First-principles data

MnSnS4 [No. 10], ferromagnetic configuration | HSE06 | largest single-site spin moment (m_max) 3.556 Bohr magnetons
TaCo7 [Fm-3m] | OFR2 | mean atomic volume 11.2 Å³/atom